{"formula": "a-InGaZnO (In:Ga:Zn = 1:4:1)", "case": "Ga atom (bonded to 4 O at 1.82 to 1.88 Å) (the lower in coupling of 2 such), defect-free, melt-quenched sample 5", "xc": "r2SCAN with semicore states", "remark": "such values missed their lab check; a learned potential made the glass", "NQCC C_Q for Ga-71 [MHz]": -9.9}
{"formula": "niobium (Nb)", "sg": "Im-3m, cubic", "case": "freestanding nanowire (growth direction [100], diameter 0.46 nm), 3 atoms in one repeat length", "xc": "RPBE on rescaled r2SCAN geometries", "remark": "not checked against measurements", "energy per atom relative to the bulk crystal at 0 K [eV atom⁻¹]": 2.230, "excess energy normalized by the nominal surface area at 0 K [J/m2]": 2.21}
{"formula": "amorphous In-Ga-Zn oxide (In:Ga:Zn = 2:1:2)", "case": "Ga atom (bonded to 4 O; 2.40 Å from the defect) at interstitial H (charge +1; as a hydroxyl; nearest metals Ga at 2.4 Å, Zn at 2.4 Å, Ga at 2.9 Å, Zn at 3.0 Å and In at 3.3 Å)", "xc": "HSE06 on r2SCAN geometries", "remark": "such values missed their lab check; a learned potential made the glass", "NQCC C_Q for Ga-71 [MHz]": -12.0}
{"formula": "amorphous SiO2 with 4.1 OH per nm²", "case": "etch step (*O)2Si(OH)2 + HF(g) + NH3(g) → (*O)SiF(OH)2 + *OH + NH3(g) (HF breaking the Si-O back bond, with NH3 as the proton's relay), at a site where one Si atom starts bonded to O at 1.60, O at 1.63, O at 1.64, O at 1.64 Å, 1.45 nm² cell", "xc": "r2SCAN+rVV10", "remark": "one patch of a glass that a learned potential made; one site of one small amorphous model; the surface is metastable, as it has a lower form", "reaction ZPE change, ΔZPE_rxn (separated products minus separated reactants) [eV]": 0.07}
{"formula": "clean Mo(110)", "case": "surface Mo atom (bonded to 10 Mo, and to Cl of the adsorbate; level with the adsorbate-free surface's top heavy atom; one of 6 alike) beside reacted SiMeCl3 (split into CH3Si (on Mo) and 3 × Cl (on Mo)), surface coverage 0.89 nm⁻²", "xc": "RPBE ΔSCF on r2SCAN+rVV10 geometries", "remark": "its lab check passed, but had no case like this; other products may be lower", "Mo 3d5/2 core-level binding energy relative to E_F (calibrated against one experimental peak) [eV]": 227.71, "Mo 3d5/2 core-level shift with respect to the substrate line [eV]": -0.19}
{"formula": "O vacancy with added N near the amorphous HfO₂/amorphous In₃GaZn₂O₈ interface", "case": "at a depth of 0.0 Å in amorphous HfO₂ from interface 2", "xc": "hybrid DFT (HSE06)", "remark": "one site in one model; includes a wider rearrangement of the stack; a lower structure may be missing; a nearby site is lower; a lower state of another sort isn't counted; not checked against measurements", "energy released on binding a free N atom, with the Fermi level at the valence-band maximum of amorphous In₃GaZn₂O₈ [eV]": 5.50}
{"formula": "4H-SiC(11-20), clean before adsorbing 7.5 F nm⁻²", "case": "reaction HF(g) → F(surface) + 1/2 H2(g), in-plane supercell area: 1.07 nm2", "xc": "HSE06//r2SCAN+rVV10", "remark": "r2SCAN+rVV10 missed its lab check on metals", "mean reaction energy between zero coverage and this coverage [eV]": -1.59}
{"formula": "platinum dialuminide (PtAl₂)", "sg": "Fm-3m, cubic", "case": "yttrium diffusion by exchange with a vacancy, occupying the Al lattice site, associated with a missing Al atom", "xc": "PBEsol on r2SCAN geometries", "remark": "not checked against measurements; may not be converged with the cell's size", "solute–vacancy binding energy (positive = attractive) [eV]": 0.67}
{"formula": "Be and Hf co-doped wurtzite GaN (8.33% and 8.33% of cation sites, respectively)", "case": "stress-free, Ga₄₀Be₄Hf₄N₄₈ SQS supercell, one configuration", "xc": "DFT (r2SCAN)", "remark": "the same calculation in r2SCAN+rVV10 missed its lab check", "ε_∞ perpendicular to c": 5.54, "extraordinary component of the high-frequency dielectric tensor, E ∥ c": 5.73}
{"formula": "a-In-Zn-O (cation ratio In:Zn = 1:3)", "case": "O atom (neighbours Zn at 1.97 Å (which has 4 O), Zn at 2.00 Å (4 O), Zn at 2.03 Å (4 O), Zn at 2.15 Å (4 O); 2.53 Å from the defect) at an O vacancy (charge +2; the missing O was bonded to 4 Zn; nearest metals Zn at 2.2 Å, Zn at 2.4 Å, Zn at 2.5 Å, Zn at 2.8 Å and Zn at 3.5 Å)", "xc": "DFT (r2SCAN)", "remark": "not checked against measurements; a learned potential made the glass; without the cell's charged background, about 0.2 eV higher per unit of positive charge; with the core hole its sign may differ", "initial-state chemical shift of the O 1s binding energy from its mean in the defect-free film [eV]": 0.71, "initial-state ΔBE(O 1s) vs. the same atom without the defect [eV]": 0.96}
{"formula": "reactant complex of the gas-phase protolysis Hf(N(CH3)2)3Cp + HCOOH → Hf(N(CH3)2)3(HCOO) + CpH", "case": "spin multiplicity 1", "xc": "r2SCAN-D4//ωB97X-D3(BJ)", "remark": "not checked against measurements", "H(298 K) − ΣH(free reactants, 298 K) [kJ mol⁻¹]": -58.5}
{"formula": "near-interface H_i at the GaAs(001)/pseudomorphic In₀.₅Ga₀.₅P interface", "case": "in In₀.₅Ga₀.₅P, 5.3 Å from interface 1, +1 charge state attached to 1 P, -1 charge state attached to 1 Ga", "xc": "DFT (r2SCAN)", "remark": "one site in one model; shallow levels aren't counted; its depth differs with its charge", "most stable defect charge state with the Fermi energy at the valence-band maximum of GaAs [e]": 1, "stable charge state at the CBM of GaAs [e]": -1}